First-principles data

Within r²SCAN, a (110) film of Ca5ZnIn4 (about 8 Å thick, with Tl for the outermost In) is found to have a density of states N(E) averaged over approximately E_F ± 0.2 eV of 0.675 states/eV per atom.
a (001)-oriented monoclinic ordered Sn₀.₅Ge₀.₅O₂ surface [C2/m] (22.3 Å film) was studied in r²SCAN, where its calculated lowest direct bandgap equals 3.006 eV.
Within GGA-PBEsol, a (100)-oriented tetragonal CuLaNiSi₂ surface [P4/nmm] (4.1 Å film) is found to have a calculated bandgap energy of 0.0 eV.
Within HSE, a germanium-on-aluminum substitution (Ge(Al)) in monoclinic AlO₈ScTa₂ [P2/m] (1 in 4) is found to have a calculated largest energy gap near the Fermi level of 3.728 eV and a calculated HOMO-LUMO gap of 0.000 eV.
tetragonal MnO₄V₂ [I4₁/amd] was studied in r²SCAN (remark: not the ground state; doubtful: the cells may differ in a second way, such as a distortion that only some of them made, so their differences needn't come from the stated change), where its density of states N(E) averaged over approximately E_F ± 0.4 eV equals 0.569 states/eV per atom.
A phosphorus-on-arsenic substitution (P(As)) (5-fold site) in monoclinic As₅La [P2₁/m] (1 in 30) was studied in r2SCAN+SOC (remark: doubtful: it includes the strain energy of another functional's geometry), where its substitutional energy equals 0.1 eV.
Within HISS, a (010)-oriented orthorhombic NTiZr surface [Pmmn] (10.3 Å film) is found to have a density of states N(E) averaged over approximately E_F ± 0.2 eV of 0.478 states/eV per atom.
The (10-10) surface of CsMnBr3 [P63/mmc] (13.1 Å film) was studied in r²SCAN (remark: not the ground state), where its E_surf equals 0.1 J/m^2.
Within optB86b-vdW, a tin-on-aluminum substitution (Sn(Al)) (site 6 of 7) in monoclinic Al₇As₂P₅ [Cm] (1 in 21) is found to have a calculated largest energy gap near the Fermi level of 1.436 eV and a calculated HOMO-LUMO gap of 0.000 eV.
A silver-on-copper substitution (Ag(Cu)) (next to 8 Cu) in D03 AlCu₃ (1 in 24) was studied in GGA-PBEsol, where its density of states N(E) averaged over approximately E_F ± 0.4 eV equals 0.274 states/eV per atom.
Within optB88-vdW, a nanosheet of rhombohedral Cl₂HLa [R3m] (3 layers) is found to have a CBM depth below vacuum of 3.6 eV.
Within r²SCAN, cubic HfWZn₄ [F-43m] is found to have a lattice parameter a of 7.065 angstrom.
Within HSE, a neutral In-on-Al antisite (site 2 of 3) in InAl5 [P4/mmm] (54-atom cell) (remark: doubtful) is found to have a density of states N(E) averaged over approximately E_F ± 0.4 eV of 0.337 states/eV per atom.
The (10-11) surface of Ta6Fe7 [R-3m] (4.1 Å film) was studied in r²SCAN, where its density of states N(E) averaged over approximately E_F ± 0.2 eV equals 1.046 states/eV per atom, its spin polarization near E_F equals -13.74 % and its maximum spin magnetic moment on a single atom equals 3.010 μ_B.
a (100)-oriented rutile magnesium difluoride surface (13.9 Å film) was studied in HSE, where its ionisation energy equals 11.1 eV.
Within MS0, TlGaSe2 [I4/mcm] is found to have an E_form of -0.5 eV atom⁻¹.
Within PET-OMat-S (machine-learned potential), cubic AuIrV₆ [Pm-3] is found to have a G_H of 91.43 GPa, an E_VRH of 238.7 GPa, an elastic stiffness coefficient c11 of 379.3 GPa, an elastic stiffness coefficient c12 of 117.3 GPa, an elastic stiffness coefficient c44 of 71.63 GPa and a Voigt-Reuss-Hill Poisson ratio ν_VRH of 0.305.
Within HSE, rhombohedral In₆Sn [R-3] is found to have a calculated bandgap energy of 0.0 eV.
triclinic ordered Zn₁.₅Cd₀.₅As₂O₇ [P1] was studied in GGA-PBEsol, where its electron band mass equals 0.28 mₑ.
A neutral native oxygen interstitial (Oᵢ) in rhombohedral Mn₃O₆W [R-3] (40-atom cell) was studied in GGA-PBEsol (remark: not the ground state), where its cell spin magnetic moment equals 58 μ_B and its maximum spin magnetic moment on a single atom equals 4.173 μ_B.
Neutral interstitial lithium (Liᵢ) in trigonal AsFrO₆Te [P312] (27-atom cell, from the pure elements) was studied in GGA-PBEsol (remark: doubtful: the cell isn't fully relaxed), where its formation energy equals 0.6 eV.
A neutral I vacancy (next to 2 Mg and 1 V) in a sheet of MgVI4 (36-atom cell) was studied in HSEsol, where its calculated largest energy gap near the Fermi level equals 1.427 eV, its calculated HOMO-LUMO gap equals 1.427 eV, its cell spin magnetic moment equals 19 μ_B and its maximum spin magnetic moment on a single atom equals 2.975 μ_B.
KNa2NiO2 [I4/mmm] was studied in HISS (remark: doubtful), where its calculated bandgap energy equals 3.6 eV.
A neutral rhodium monovacancy (V(Rh)) (site 3 of 3) in orthorhombic Al₆PtRh₅ [Cmmm] (36-atom cell) was studied in r²SCAN, where its density of states N(E) averaged over approximately E_F ± 0.4 eV equals 0.298 states/eV per atom.